Calculated properties

Au₂Ga₂Sb (No. 194), (0001)-oriented surface, 6.4-Å-thick slab by HISS+SOC → DOS near E_F (about ±0.2 eV) 0.308 states/eV per atom
Ca3CrN3 (Cmcm), neutral Ca vacancy (site 1 of 2), 28-atom cell by TASK (remark: doubtful: differences from other cells or methods may come from unequal k-meshes, smearings or other settings) → maximum site-projected spin moment 0.991 Bohr magnetons